formula; space group; functional; magnetic moment [μB/atom]
MnP2O7; P21/c, #14; r2SCAN+U; 0.00